Simulation summary

amorphous form of In₂O₃, O atom (bonded to 4 In at 2.11 to 2.22 Å), defect-free, melt-quenched sample 4 by HSE06 on r2SCAN geometries (remark: such values missed their lab check; a learned potential made the glass) => ¹⁷O C_Q -2.15 MHz
amorphous In-Ga-Zn oxide (In:Ga:Zn = 1:1:2), O atom (bonded to 1 In, 1 Ga and 2 Zn at 1.92 to 2.19 Å), defect-free, quenched sample 1 by HSE06 on r2SCAN geometries (remark: such values missed their lab check; a learned potential made the glass) => ¹⁷O C_Q 2.50 MHz
amorphous InGaZnO_x (In/Ga/Zn molar ratio 5/1/6), O atom (bonded to 1 In and 3 Zn; 2.77 Å from the defect) at interstitial H (charge -1; as a hydroxyl; nearest metals Zn at 2.4 Å, Zn at 2.5 Å, In at 2.7 Å, Zn at 2.9 Å and Zn at 3.3 Å) by r²SCAN (remark: such values missed their lab check; a learned potential made the glass; it may ionize in a larger cell; metals trap two of the electrons, and in HSE06 such forms are almost never as stable as charge +1) => ¹⁷O C_Q 1.47 MHz, EFG tensor asymmetry 0.45
amorphous InGaZnO_x (In/Ga/Zn molar ratio 3/1/1), O atom (bonded to 3 In; 2.66 Å from the defect) at an O vacancy (charge 0; the missing O was bonded to 4 In; nearest metals In at 1.9 Å, In at 2.0 Å, In at 2.6 Å, In at 2.6 Å and In at 3.6 Å) by HSE06 on r2SCAN geometries (remark: such values missed their lab check; a learned potential made the glass) => ¹⁷O C_Q 5.88 MHz
amorphous InGaZnO_x (In/Ga/Zn molar ratio 10/1/1), O atom (bonded to 4 In at 2.13 to 2.24 Å), defect-free, melt-quenched sample 4 by r²SCAN (remark: such values missed their lab check; a learned potential made the glass) => ¹⁷O C_Q -0.89 MHz, EFG tensor asymmetry 0.64
low-density non-crystalline InGaZnO₄ (mass density 4.75 g/cm³), O atom (bonded to 2 In, 1 Ga and 1 Zn; 2.44 Å from the defect) at an O vacancy (charge 0; the missing O was bonded to 3 In; nearest metals In at 1.9 Å, In at 2.1 Å, In at 2.4 Å, Ga at 3.3 Å and Ga at 3.6 Å) by LAK on r2SCAN geometries (remark: such values missed their lab check; a learned potential made the glass) => ¹⁷O C_Q 2.15 MHz
amorphous InGaZnO_x (In/Ga/Zn molar ratio 1/1/4), O atom (bonded to 1 In, 2 Ga and 1 Zn; 2.70 Å from the defect) at interstitial H (charge -1; as H on metal; nearest metals Zn at 1.7 Å, In at 1.8 Å, Zn at 2.6 Å, Ga at 3.2 Å and Zn at 3.2 Å) by LAK on r2SCAN geometries (remark: such values missed their lab check; a learned potential made the glass; usually not the lowest form at this charge) => ¹⁷O C_Q 0.87 MHz
In-Ga-O in the amorphous phase (In:Ga at. ratio 3:1), O atom (bonded to 1 In and 2 Ga at 1.85 to 2.20 Å), defect-free, melt-quenched sample 3 by r²SCAN (remark: such values missed their lab check; a learned potential made the glass) => ¹⁷O C_Q 4.46 MHz, EFG tensor asymmetry 0.59
amorphous In-Ga-Zn oxide (In:Ga:Zn = 1:2:1), O atom (bonded to 1 In, 2 Ga and 1 Zn; 2.84 Å from the defect) at interstitial H (charge -1; as H on metal; nearest metals Zn at 1.7 Å, In at 2.0 Å, In at 2.6 Å, Zn at 3.0 Å and Ga at 3.1 Å) by HSE06 on r2SCAN geometries (remark: such values missed their lab check; a learned potential made the glass; usually not the lowest form at this charge) => ¹⁷O C_Q 3.80 MHz
amorphous InGaZnO_x (In/Ga/Zn molar ratio 4/2/3), O atom (bonded to 2 In and 1 Zn at 1.93 to 2.13 Å), defect-free, melt-quenched sample 4 by r²SCAN (remark: such values missed their lab check; a learned potential made the glass) => ¹⁷O C_Q 4.49 MHz, EFG tensor asymmetry 0.41
Ga-Zn-O in the amorphous phase (Ga:Zn at. ratio 1:1), O atom (neighbours Ga at 1.90 Å (which has 4 O), Zn at 1.97 Å (3 O), Zn at 2.05 Å (4 O), Zn at 2.13 Å (4 O); 3.48 Å from the defect) at interstitial H (charge -1; as H on metal; nearest metals Zn at 1.7 Å, Zn at 1.9 Å, Zn at 2.3 Å, Zn at 2.8 Å and Zn at 3.0 Å) by r²SCAN (remark: such values missed their lab check; a learned potential made the glass; usually not the lowest form at this charge; includes a lasting rearrangement of the glass) => ¹⁷O C_Q 2.00 MHz, EFG tensor asymmetry 0.64
amorphous In-Ga-Zn oxide (In:Ga:Zn = 2:3:1), O atom (bonded to 3 Ga; 3.58 Å from the defect) at interstitial H (charge -1; as a hydroxyl; nearest metals Zn at 2.5 Å, Ga at 2.5 Å, Ga at 2.6 Å, Ga at 2.8 Å and Ga at 3.2 Å) by HSE06 on r2SCAN geometries (remark: such values missed their lab check; a learned potential made the glass; metals trap two of the electrons, and in HSE06 such forms are almost never as stable as charge +1) => ¹⁷O C_Q 5.61 MHz